First-principles data

wurtzite GaN, Ca–vacancy complex (CaGa–VN), spin state with total moment 0 μB for defect charge +2 and 1 μB for defect charge +1 by HSE06 + one-dimensional multiphonon theory (remark: other routes probably dominate; such values missed their lab check badly, and real capture can be far faster) → direct NMP electron capture cross section, 300 K, charge state +2 9.1e-19 cm², direct NMP electron capture cross section, 150 K, charge state +2 4.5e-20 cm², direct NMP electron capture cross section, 450 K, charge state +2 1e-17 cm², C_n (300 K, direct multiphonon capture, defect charge q = +2 before capture) 2.4e-11 cm³/s, E_a of the electron capture cross section around 300 K, defect initially in charge state +2 0.15 eV